Calculations on the gas-phase dissociative electron attachment e⁻ + AuMe(NH3) → AuMe⁻ + NH3 with B2GP-PLYP-D3(BJ)//ωB97X-D3(BJ) (remark: not checked against measurements) yield a thermochemical onset at 0 K of 0.70 eV. With r2SCAN-D4//ωB97X-D3(BJ), we obtain for dissociative ionization of gaseous CF₃Cl into CF₃ + Cl⁺ + 2 e⁻ by electron impact a thermochemical onset at 0 K of 16.61 eV. With B2GP-PLYP-D3(BJ)//ωB97X-D3(BJ), we obtain for the gas-phase dissociative ionization e⁻ + WOCl4(OMe2) → WOCl3(OMe2)⁺ + Cl + 2 e⁻ (remark: not checked against measurements) a thermochemical onset at 0 K of 10.18 eV. With PBE0-D3(BJ)//ωB97X-D3(BJ), we obtain for the gas-phase dissociative ionization e⁻ + GeH3(SiH3) → GeH2(SiH3)⁺ + H + 2 e⁻ (remark: not checked against measurements) a thermochemical onset at 0 K of 10.86 eV. Calculations on the gas-phase dissociative ionization e⁻ + CH3CF=CH2 → CH3CCH2 + F⁺ + 2 e⁻ (parent molecule: 2-fluoropropene) with r2SCAN-D4//ωB97X-D3(BJ) yield a thermochemical onset at 0 K of 22.70 eV. Calculations on the gas-phase dissociative electron attachment e⁻ + InEt2(hmds) → InEt(hmds) + C2H5⁻ (hmds: bis(trimethylsilyl)amido) with r2SCAN-D4//ωB97X-D3(BJ) (remark: not checked against measurements) yield a thermochemical onset at 0 K of 2.57 eV. Calculations on the gas-phase ion-pair formation e⁻ + HfHCl → HfCl⁺ + H⁻ + e⁻ with r2SCAN-D4//ωB97X-D3(BJ) (remark: not checked against measurements) yield a thermochemical onset at 0 K of 9.16 eV. Calculations on dissociative ionization of gaseous IrH₂Cl₂ into IrH₂Cl + Cl⁺ + 2 e⁻ by electron impact with PBE0-D3(BJ)//ωB97X-D3(BJ) (remark: not checked against measurements) yield a thermochemical onset at 0 K of 16.50 eV.